formula & case & method & remark & result \\
\hline
amorphous HfO$_{2}$ with 6.7 OH/nm² & reaction C4H7O2* + H* → nPrCOOH at a full inhibitor layer of butanoic acid (bound by nPrCOOH + OH* → C4H7O2* + H2O; 5.0 per nm²), 1.19 nm² cell & transition-state theory on ωB97M-V//r2SCAN+rVV10 & r2SCAN+rVV10 missed its lab check on layers' densities and losses; one patch of a glass that a learned potential made & k$_{B}$ T² d ln k$_{fwd}$/dT at 250 °C 1.50 eV; base-10 logarithm of the forward rate constant in s⁻¹ at 250 °C -1.0; log10 of the rate constant of the reverse reaction in s⁻¹ at 250 °C 12.7; Arrhenius activation energy of the gaseous product's desorption step, 250 °C 1.21 eV; log10 of the first-order rate constant for desorption of the gaseous product in s⁻¹ at 250 °C 6.8 \\
hydroxylated m-ZrO$_{2}$($\bar{1}$11) with 4.5 bridging OH/nm² & reaction C2H5O* → C2H4 + O* + H* at a full inhibitor layer of ethanol (bound by EtOH + OH* → C2H5O* + H2O; 4.5 per nm²), 1.33 nm² cell & transition-state theory on ωB97M-V//r2SCAN+rVV10 & r2SCAN+rVV10 missed its lab check on layers' densities and losses & k$_{B}$ T² d ln k$_{fwd}$/dT at 250 °C 1.73 eV; base-10 logarithm of the forward rate constant in s⁻¹ at 250 °C -3.8; log10 of the rate constant of the reverse reaction in s⁻¹ at 250 °C 3.6; Arrhenius activation energy of the gaseous product's desorption step, 250 °C 0.31 eV; log10 of the first-order rate constant for desorption of the gaseous product in s⁻¹ at 250 °C 12.6 \\
amorphous SiO$_{2}$ with 4.1 OH/nm² & reaction C4H11O3Si* + H* → Si(nBu)(OH)3 at a full inhibitor layer of butyltrihydroxysilane (bound by Si(nBu)(OH)3 + H* → SiC4H11O2* + H2O; 2.8 per nm²), 1.45 nm² cell & transition-state theory on r2SCAN+rVV10 & this method missed its lab check on layers' densities and losses; a higher saddle may lie on the way; one patch of a glass that a learned potential made; the saddle covers only part of the step; the slab has a lower form & k$_{B}$ T² d ln k$_{fwd}$/dT at 250 °C 1.83 eV; log10 of the forward Arrhenius prefactor in s⁻¹ at 250 °C 13.9; base-10 logarithm of the forward rate constant in s⁻¹ at 250 °C -3.7; log10 of the rate constant of the reverse reaction in s⁻¹ at 250 °C 10.6 \\
amorphous TiO$_{2}$ with 4.1 OH/nm² & reaction C6H11O* + H* → C6H12O at a full inhibitor layer of 3-hexyne (bound by hexyne + H* → C6H11*; 2.7 per nm²), 1.46 nm² cell & transition-state theory on rev-vdW-DF2//r2SCAN+rVV10 & r2SCAN+rVV10 missed its lab check on layers' densities and losses; one patch of a glass that a learned potential made & k$_{B}$ T² d ln k$_{fwd}$/dT at 250 °C 0.69 eV; base-10 logarithm of the forward rate constant in s⁻¹ at 250 °C 6.4; log10 of the rate constant of the reverse reaction in s⁻¹ at 250 °C 13.0; Arrhenius activation energy of the gaseous product's desorption step, 250 °C 1.14 eV; log10 of the first-order rate constant for desorption of the gaseous product in s⁻¹ at 250 °C 7.8 \\
amorphous Al$_{2}$O$_{3}$ with 7.2 OH/nm² & reaction C4H11OSi* + H* → C4H12OSi at a full inhibitor layer of butylsilane (bound by SiH3(nBu) + H* → SiC4H11* + H2; 2.7 per nm²), 1.11 nm² cell & transition-state theory on rev-vdW-DF2//r2SCAN+rVV10 & r2SCAN+rVV10 missed its lab check on layers' densities and losses; one patch of a glass that a learned potential made; the reference surface relaxed to a lower form; the slab has a lower form & k$_{B}$ T² d ln k$_{fwd}$/dT at 250 °C 0.30 eV; base-10 logarithm of the forward rate constant in s⁻¹ at 250 °C 10.1; log10 of the rate constant of the reverse reaction in s⁻¹ at 250 °C 12.5; Arrhenius activation energy of the gaseous product's desorption step, 250 °C 1.13 eV; log10 of the first-order rate constant for desorption of the gaseous product in s⁻¹ at 250 °C 7.9 \\
clean Mo(110) & reaction C3H7Si* → C3H7* + Si* at a full inhibitor layer of trichloro(propyl)silane (bound by Si(nPr)Cl3 → SiC3H7* + 3 Cl*; 2.0 per nm²), 1.54 nm² cell & transition-state theory on optB88-vdW//r2SCAN+rVV10 & r2SCAN+rVV10 missed its lab check on layers' densities and losses; other bonds change too & k$_{B}$ T² d ln k$_{fwd}$/dT at 250 °C 1.80 eV; base-10 logarithm of the forward rate constant in s⁻¹ at 250 °C -4.0; log10 of forward reaction events per site per second at 250 °C, disregarding the reverse reaction -4.0 \\
model native oxide of Cu: Cu$_{2}$O(100), bridging OH coverage 5.6 per nm² & reaction C6H11O* + H* → C6H12O at a full inhibitor layer of 3-hexyne (bound by hexyne + H* → C6H11*; 2.8 per nm²), 1.43 nm² cell & transition-state theory on rev-vdW-DF2//r2SCAN+rVV10 & r2SCAN+rVV10 missed its lab check on layers' densities and losses & k$_{B}$ T² d ln k$_{fwd}$/dT at 250 °C 1.35 eV; base-10 logarithm of the forward rate constant in s⁻¹ at 250 °C -0.8; log10 of the rate constant of the reverse reaction in s⁻¹ at 250 °C 12.7; Arrhenius activation energy of the gaseous product's desorption step, 250 °C 1.14 eV; log10 of the first-order rate constant for desorption of the gaseous product in s⁻¹ at 250 °C 8.2 \\
clean Cu(111) & reaction C2H5O* → C2H4O + H* at a full inhibitor layer of ethanol (bound by EtOH → C2H5O* + ½ H2; 4.7 per nm²), 1.48 nm² cell & transition-state theory on rev-vdW-DF2//r2SCAN+rVV10 & r2SCAN+rVV10 missed its lab check on layers' densities and losses & k$_{B}$ T² d ln k$_{fwd}$/dT at 250 °C 0.85 eV; base-10 logarithm of the forward rate constant in s⁻¹ at 250 °C 5.6; log10 of the rate constant of the reverse reaction in s⁻¹ at 250 °C 8.8 \\